Task: estimate the r2SCAN+U shifted to the HSE06 gap result for the lanthanum copper cobalt oxide LaCu3Co4O12 (space group Im-3, cubic).
Answer: absorption coefficient at 589 nm from direct transitions 0.00 per μm and ideal solar cell efficiency for a 0.5 μm thick absorber with direct absorption only 17.7 %